Calculated properties

| crystal | space group | method | maximum sphere-projected spin moment [μ_B] |
|---|---|---|---|
| Ti₁₂MoSn₃ | Pmmm, #47 | DFT (r2SCAN) | 0.68 |